Calculated properties

At the HSE06 ΔSCF on r²SCAN+rVV10 geometries level, a surface Hf atom (bonded to 6 O, and to I of the adsorbate; 1.4 Å below the adsorbate-free surface's top heavy atom; one of 4 alike) beside intact adsorbed HfI4 on clean m-HfO₂(1̄11) (0.76 nm⁻² coverage) (remark: its lab check passed, but had no case like this; its calibration, in a metal, may not carry over; less sure for a transition metal in a compound) shows a Hf 4f7/2 core ionization energy (relative to the vacuum level of the surface with no adsorbate, calibrated using one experimental peak) of 21.39 eV.